First-principles data

Crystal & System & Method & Remark & Molecular ΔE_ads (negative for binding) [eV] \\
\hline
amorphous Al₂O₃ film surface with an areal OH density of 7.2/nm² & WCl5 adsorbed on a full inhibitor layer of (dimethylamino)trimethylsilane (bound by SiMe3(NMe2) + H* → SiC3H9* + C2H7N; 2.7 per nm²), less one molecule per cell,, supercell area of 1.11 nm² & rev-vdW-DF2//r2SCAN+rVV10 & not checked against measurements; one patch of a glass that a learned potential made; the slab has a lower form & -1.36 \\
bare Mo(110) & butanethiol adsorbed, 1.12 nm² cell & r2SCAN+rVV10 & - & -2.05 \\
α-cristobalite SiO₂(101) with a surface NH₂ density of 4.9 nm⁻² & butanethiol adsorbed, supercell area of 1.63 nm² & ωB97M-V//r2SCAN+rVV10 & not checked against measurements; the slab has a lower form; the surface is metastable, as it has a lower form & -0.69 \\
β-Si3N4(0001) with 6.0 OH and 6.0 NH per nm², carrying the product of O-H* + Ru(tmm)(CO)3 → O-Ru(CO)3(tmm·H)* & H2 adsorbed, 1.50 nm² cell & rev-vdW-DF2//r2SCAN+rVV10 & not checked against measurements; the slab has a lower form & -0.08 \\
clean TiN(100) & MoCl5 adsorbed on a full inhibitor layer of ethanol (bound by EtOH → C2H5O* + ½ H2; 6.7 per nm²), less one molecule per cell,, supercell area of 1.78 nm² & r2SCAN+rVV10 & not checked against measurements & -3.10 \\
bare (110) face of tungsten & tetrakis(dimethylamido)hafnium adsorbed on a full inhibitor layer of benzaldehyde (bound by benzaldehyde → C7H5O* + ½ H2; 2.0 per nm²), less one molecule per cell,, supercell area of 1.48 nm² & r2SCAN+rVV10 & not checked against measurements & -2.49 \\
adsorbate-free (010) face of NiSi (Miller indices referred to the Pnma cell with b shortest) & (dimethylamino)trimethylsilane adsorbed, supercell area of 1.13 nm² & RPBE//r2SCAN+rVV10 & not checked against measurements; the slab has a lower form & 0.30 \\
bare (111) face of copper & dichlorobis(cyclopentadienyl)hafnium adsorbed on a full inhibitor layer of butanethiol (bound by BuSH → C4H9S* + ½ H2; 6.1 per nm²), less one molecule per cell,, supercell area of 1.48 nm² & optB88-vdW//r2SCAN+rVV10 & not checked against measurements & -0.83 \\
bare (111) face of platinum & MoO2Cl2 adsorbed on a full inhibitor layer of acetylacetone (enol) (bound by Hacac → C5H7O2* + ½ H2; 2.4 per nm²), less one molecule per cell,, supercell area of 1.67 nm² & rev-vdW-DF2//r2SCAN+rVV10 & not checked against measurements & -1.50 \\
amorphous TiO₂ film surface with an areal OH density of 4.1/nm² & methoxo(methyl)bis(methylcyclopentadienyl)hafnium adsorbed, supercell area of 1.46 nm² & r2SCAN+rVV10 & not checked against measurements; one patch of a glass that a learned potential made & -1.63 \\
pristine C54-TiSi₂(001) & MoOF4 adsorbed, supercell area of 1.57 nm² & rev-vdW-DF2//r2SCAN+rVV10 & not checked against measurements; a lower, reacted state exists; the slab has a lower form & -2.47 \\
amorphous HfO₂ film surface with an areal OH density of 6.7/nm² & tetrakis(dimethylamido)hafnium adsorbed on a full inhibitor layer of 3-hexyne (bound by hexyne + H* → C6H11*; 2.5 per nm²), supercell area of 1.19 nm² & HSE06-D3(BJ)//r2SCAN+rVV10 & not checked against measurements; one patch of a glass that a learned potential made & -0.79 \\